DFT results

Compound & Symmetry & Case & Theory & V/N [A^3/atom] \\
\hline
Ge5Si3 & Cm & -2% (010) biaxial strain & Tersoff (force field) & 21.0 \\
Au2CaSiSe2Te2 & C2 & - & GGA-PBEsol & 25.8 \\
GeC & R-3m & - & GGA-PBEsol & 12.2 \\
In2Al5As4Bi3 & R3m & +1.6% uniaxial strain along [1-100] & r²SCAN & 28.5 \\
Mg3SnS4 & P4/mmm & - & GGA-PBEsol & 19.3 \\
RbCd4P2As & R-3m & - & rev-vdW-DF2 & 26.5 \\
Ba2AuAs & Fm-3m & - & AM05 & 31.0 \\
In3GaP2Sb2 & R3m & +2.4% (0001) biaxial strain & HSE & 29.7 \\